Computed values

Formula; Space group; Case; Method; Remark; Result
CoCu₂NPd; P4/mmm, tetragonal; under biaxial strain of -1.5% in the (001) plane; r2SCAN+SOC; -; net spin moment 0.35 μB per atom
SSe₃Sr₄; P4/mmm, tetragonal; -; DFT (LDA); doubtful; electron effective mass 0.37 m_0
PbS₂Sr; P4/mmm, tetragonal; -; MS1; -; electron effective mass 0.18 m_0
AlCa₂O₆V; Fm3̄m, cubic; -; DFT (LDA); doubtful: it includes the strain energy of another functional's geometry; formation enthalpy -3.20 eV/atom